With PBE+D3(BJ), we obtain for PbMg2I6 (space group R3m) (-0.8% uniaxial strain along [0001]) a mean electron mass of 0.62 m_e.
Calculations on LaYLu2O6 (space group R32) with LAK yield a mean electron mass of 0.61 m_e.
Calculations on Al4As3Sb (space group R3m) (at 4 GPa) with PBEsol yield a mean electron mass of 0.31 m_e.
Calculations on La2ZrTiO7 (space group Cmc21) with PBEsol yield a mean electron mass of 1.93 m_e.